First-principles data

Within r²SCAN, an Ag3Sn gate electrode on zirconia (remark: a learned potential made the glass; this method failed a lab check: effective work function on HfO₂) is found to have an effective workfunction Φ_eff of 4.18 eV.

Within r2SCAN+rVV10, aluminum(100)/CuAl(001) is found to have an interfacial work of separation of 3.04 J/m^2, a shortest distance across the interface of 2.49 Å and a contact potential difference (CPD) of -0.0708 eV.